First-principles data

Q: What does r2SCAN+rVV10 give for a Si atom (in C3H7Cl2Si; bonded to C and 2 Cl, and to 2 Cu of the surface) of reacted Si(nPr)Cl3 (split into C3H7Cl2Si (on Cu) and Cl (on Cu)) on bare Cu(111) (coverage 1.14 per nm²) (remark: other products may be lower)?
A: The Si-C bond distance is 1.88 angstrom, the Si-Cl bond length (min) is 2.13 angstrom, the maximum Si–Cl bond length is 2.14 angstrom, the shortest adsorbate–surface Si–Cu distance is 2.26 angstrom, the distance from Si to the farthest surface Cu atom bonded to it is 2.79 angstrom and the vertical position with respect to the top non-H surface atom prior to adsorption is 2.1 angstrom.

Task: estimate the r2SCAN+rVV10 result for a Si atom (in C3H9Si; bonded to 3 C, and to O of the surface) of reacted SiMe3Cl (split into C3H9Si (on O) and Cl (on Ti)) on clean (101) face of TiO2 in the anatase structure (coverage 0.86 × 10¹⁴ cm⁻²) (remark: other products may be lower).
Answer: Si-C bond distance 1.86 angstrom, d(Si–O_surf) 1.69 angstrom and vertical position with respect to the top non-H surface atom prior to adsorption 1.7 angstrom

Q: What does r2SCAN+rVV10 give for a Si atom (bonded to 3 C and Se; one of 2 alike) of gaseous bis(trimethylsilyl)selenium (Se(SiMe3)2) (single molecule in vacuum)?
A: The Si-C bond distance is 1.87 angstrom and the Si-Se bond distance is 2.29 angstrom.

Q: What does r2SCAN+rVV10 give for a Si atom (in C3H7Cl2Si; bonded to C and 2 Cl, and to 2 O of the surface) of reacted Si(nPr)Cl3 (split into C3H7Cl2Si (on O and Zr) and Cl (on Zr)) on OH-terminated m-ZrO2(-111) (4.5 bridging OH nm⁻²) (coverage 0.75 × 10¹⁴ cm⁻²) (remark: other products may be lower)?
A: The Si-C bond distance is 1.89 angstrom, the Si-Cl bond length (min) is 2.20 angstrom, the maximum Si–Cl bond length is 2.25 angstrom, the shortest adsorbate–surface Si–O distance is 1.71 angstrom, the distance from Si to the farthest surface O atom bonded to it is 1.74 angstrom and the vertical position with respect to the top non-H surface atom prior to adsorption is 1.0 angstrom.

Q: What does r2SCAN meta-GGA give for interstitial Si in 4H-SiC (space group P63mc) (4H polytype, charge 0, Cs symmetry) (remark: further local modes may be missing)?
A: The length of the shortest Si–C bond at the defect center is 1.769 angstrom and the total spin magnetic moment is 0 μ_B.

Q: What does r2SCAN+rVV10 give for a Si atom (in C3H7Si; bonded to C, and to 4 W of the surface) of reacted Si(nPr)Cl3 (split into C3H7Si (on W) and 3 × Cl (on W)) on adsorbate-free W (110) facet (coverage 0.88 × 10¹⁴ cm⁻²) (remark: other products may be lower)?
A: The Si-C bond distance is 1.89 angstrom, the shortest adsorbate–surface Si–W distance is 2.43 angstrom, the distance from Si to the farthest surface W atom bonded to it is 2.84 angstrom and the vertical position with respect to the top non-H surface atom prior to adsorption is 1.8 angstrom.

Q: What does r2SCAN+rVV10 give for a Si atom (in C3H7Cl2Si; bonded to C and 2 Cl, and to Ti of the surface) of reacted Si(nPr)Cl3 (split into C3H7Cl2Si (on Ti) and Cl (on Ti)) on clean TiN(100) (coverage 0.86 × 10¹⁴ cm⁻²) (remark: other products may be lower)?
A: The Si-C bond distance is 1.88 angstrom, the Si-Cl bond length (min) is 2.19 angstrom, the maximum Si–Cl bond length is 2.23 angstrom, the d(Si–Ti_surf) is 2.60 angstrom and the vertical position with respect to the top non-H surface atom prior to adsorption is 2.4 angstrom.

Task: estimate the r2SCAN+rVV10 result for a Si atom (bonded to 3 C and Cl) of intact adsorbed SiMe3Cl on bare amorphous InGaZnO4 (coverage 0.86 per nm²) (remark: one small patch, and a learned potential made the glass; at best metastable, as a reacted form is lower).
Answer: Si-C bond distance 1.85 angstrom, Si-Cl bond distance 2.17 angstrom and vertical position with respect to the top non-H surface atom prior to adsorption 1.6 angstrom

Q: What does r2SCAN+rVV10 give for a Si atom (in C2H6Si; bonded to 2 C, and to 2 Ru of the surface) of reacted SiHMe3 (split into C2H6Si (on Ru), H (on Ru) and CH3 (on Ru)) on clean RuAl(110) (coverage 1.00 × 10¹⁴ cm⁻²) (remark: other products may be lower)?
A: The Si-C bond distance is 1.89 angstrom, the shortest adsorbate–surface Si–Ru distance is 2.40 angstrom, the distance from Si to the farthest surface Ru atom bonded to it is 2.43 angstrom and the vertical position with respect to the top non-H surface atom prior to adsorption is 2.1 angstrom.

Q: What does r2SCAN+rVV10 give for a Si atom (in C3H9Si; bonded to 3 C, and to Ge of the surface) of reacted SiMe3Cl (split into C3H9Si (on Ge) and Cl (on Si)) on clean Si0.5Ge0.5(100)-p(2×2) with buckled dimers (coverage 0.82 × 10¹⁴ cm⁻²) (remark: one random arrangement of the alloy; other products may be lower)?
A: The Si-C bond distance is 1.87 angstrom, the d(Si–Ge_surf) is 2.39 angstrom and the vertical position with respect to the top non-H surface atom prior to adsorption is 1.8 angstrom.